{"formula": "face-centered cubic Ti", "xc": "PBEsol", "second-order elastic constant C44 [GPa]": 60.25}
{"formula": "Ga₂InSb₃", "sg": "P3m1", "xc": "PET-OMat-S (machine-learned potential)", "second-order elastic constant C44 [GPa]": 20.17}